Compound	Space group	System	Method	Remark	Result
oxygen vacancy (V_O) in amorphous InGaZnO4 quenched at 3 K/ps	-	mean over O sites coordinated by 3 In and 1 Zn	r2SCAN	a learned potential made the glass; not checked against measurements	energy referenced to the average over O sites, charge +2 -0.15 eV
α-cristobalite SiO2(101) with 4.9 F per nm²	-	etch step (*O)SiF3 + CF4(g) → *OCF3 + SiF4(g) (CF4 breaking the last Si-O back bond; once the site has reacted with 2 HF), 1.63 nm² cell	HSE06-D3(BJ)//r2SCAN+rVV10 with a ωB97M-V cluster correction	r2SCAN+rVV10 missed its lab check on barriers	reaction barrier measured from the adsorbed initial state 3.70 eV; TS energy relative to isolated reactants 3.60 eV; energy barrier for the back reaction from the adsorbed product complex 3.77 eV; overall activation energy (maximum energy rise from any state to any later state, desorption included) 3.70 eV
AlN(10-10), with one NH2 on each top Al and one H on each top N	-	Hf atom (bonded to 4 Cl, and to 2 N of the surface) of intact adsorbed HfCl4, coverage 1.08 per nm²	r2SCAN+rVV10	-	d_min(Hf–Cl) 2.36 Å; Hf-Cl bond length (max) 2.44 Å; d_min(Hf_ads–N_surf) 2.33 Å; maximum Hf–N bond distance to the substrate 2.34 Å; z − z(top heavy atom of the adsorbate-free surface) 1.8 Å
Si2H6 on the 2×1 reconstructed Si(100) surface terminated by one F per dimer atom	-	0.85 intact molecules per nm²	ωB97M-V//r2SCAN+rVV10	not checked against measurements; at best metastable, as a reacted form is lower in r2SCAN+rVV10	adsorption energy (negative if bound) -0.49 eV
Ar–Nb pair (neutral atoms, isolated)	-	most stable electronic state found, plus sign indicates excess positive charge on the Nb side	scalar-relativistic r2SCAN	-	permanent dipole moment (PDM) at R = 0.6 Å 0.10 D; permanent dipole moment (PDM) at R = 0.7 Å 2.76 D; permanent dipole moment (PDM) at R = 0.8 Å 1.03 D; permanent dipole moment (PDM) at R = 0.9 Å 1.92 D; permanent dipole moment (PDM) at R = 1 Å 0.89 D; permanent dipole moment (PDM) at R = 1.1 Å 0.14 D
SiH3Me adsorbed on hydroxylated α-Al2O3(0001), with 15.3 bridging OH per nm²	-	0.73 intact molecules per nm²	HSE06-D3//r2SCAN+rVV10	not checked against measurements	adsorption energy (negative if bound) -0.45 eV
electron-attachment-induced cleavage of vapor-phase AlCl2(OCH2CF3) into neutral AlCl(OCH2CF3) and the atomic chlorine anion	-	-	PBE0-D3(BJ)//ωB97X-D3(BJ)	not checked against measurements	thermochemical threshold at 0 K 1.44 eV
additional O atom in a-Ru70Ta30	-	in one cell, at the most stable site, with nearby atoms Ta 2.05, Ta 2.08, Ru 2.11, Ta 2.27, Ru 2.35 Å away, without zero-point energy	r2SCAN	not checked against measurements; a learned potential made the glass	solution energy Es per dissolved atom at the energetically preferred site, from O2 gas (spin S = 1) -2.99 eV
elementary step CH3NC(CH3)(O)NCH3* → Me-amd* + O* on Ir(111) (Me-amd = N,N'-dimethylacetamidinate)	-	Me-amd: N,N'-dimethylacetamidinate	harmonic transition-state theory on rev-vdW-DF2	this method missed its lab check on barriers	log10(k1/s⁻¹), forward step, T = 200 °C 8.7; log10(k1/s⁻¹), forward step, T = 300 °C 9.4; log10(k1/s⁻¹), forward step, T = 400 °C 9.9; log10 of the reverse reaction rate per site in s⁻¹ at unit coverages and 300 °C 1.2
amorphous HfO2 with 6.7×10¹⁴ OH/cm²	-	reaction O-H* + MoOF4 → O-MoOF3* + HF, in-plane cell area 1.19 nm², pressure of the gas 10 Pa	transition-state theory on optB88-vdW//r2SCAN+rVV10	not checked against measurements; one patch of a glass that a learned potential made	Arrhenius desorption energy E_des of the gaseous product, T = 250 °C 0.64 eV; log10 of the rate coefficient for desorption of the gaseous product in s⁻¹ at 250 °C 10.8
amorphous Si3N4 with 4.3 NH2 and 4.3 NH per nm²	-	reaction CH3O3S* + H2 → MeSO3H + H* at a full inhibitor layer of methanesulfonic acid (bound by MeSO3H + NH2* → CH3SO3* + NH3; 3.4 per nm²), 1.16 nm² cell, gas at 10 Pa	transition-state theory on HSE06-D3(BJ)//r2SCAN+rVV10	r2SCAN+rVV10 missed its lab check on layers' densities and losses; its edge-sharing tetrahedra may be unusually reactive; one patch of a glass that a learned potential made; the loss may only thin the layer; the slab has a lower form	log10 of net reaction events per site per second at 150 °C, disregarding competing reactions -22.6; log10 of net reaction events per site per second at 250 °C, disregarding competing reactions -17.9; log10 of net reaction events per site per second at 350 °C, disregarding competing reactions -14.7; log10 of net reaction events per site per second at 450 °C, disregarding competing reactions -12.4
substitutional defect Rh_Mo in an unsupported 2H-MoSe2 sheet one monolayer thick	-	-	rev-vdW-DF2	such values missed their lab check	transition level ε(1−/0) measured from the VBM 1.28 eV; transition level ε(1−/0) measured down from the CBM 0.21 eV; position of the 0/-1 defect transition level relative to E_vac -4.25 eV; transition level ε(2−/1−) measured from the VBM 2.09 eV; transition level ε(2−/1−) measured down from the CBM -0.60 eV; position of the -1/-2 defect transition level relative to E_vac -3.44 eV
F dopant at the O site of amorphous Ga-Zn-O with cation ratio Ga:Zn = 5:1	-	O site, d(Ga–O) = 1.79, 1.88, 1.91 Å in the defect-free cell	r2SCAN	a learned potential made the glass; not checked against measurements; one site in one model	energy of the oxygen vacancy filling reaction with half a molecule of F2 (defect charge 0 unfilled and +1 filled, Fermi level at the conduction band minimum, negative if favoured) -2.59 eV
4H-SiC	P63mc	Mg on Si's site next to a vacancy of Si, 4H polytype, charge +1, spin 3/2, on the quasi-cubic site of Si and the quasi-cubic site of Si, about C1 symmetry, nucleus: C with 3 Si at 1.84 to 1.86 Å, with the most spin, mean of 2 alike	HSE06	a state with opposed spins is lower; the ground state is unsure	isotropic ¹³C hyperfine coupling constant 36.0 MHz; axial component b of the carbon-13 hyperfine tensor (A∥ = a + 2b) 20.9 MHz; local spin population from Voronoi analysis 0.745 electrons; Ns↑ − Ns↓ in the atom's PAW sphere 0.028 electrons; PAW-sphere p spin population of the atom 0.357 electrons
AlCl3 adsorbed on bare anatase TiO2(101)	-	coverage 0.86 per nm², intact	HSE06-D3//r2SCAN+rVV10	not checked against measurements; counts from the monomer, though the vapour can be largely dimers	adsorption energy (negative if bound) -2.86 eV
bare (010) surface of NiSi (space group Pnma, b < a and b < c)	-	intact adsorbed CF, surface coverage 0.89 nm⁻²	r2SCAN on r2SCAN+rVV10 geometries	the thin slab distorts; the surface is metastable, as it has a lower form; a bond of the surface opens	post-adsorption work function φ 5.10 eV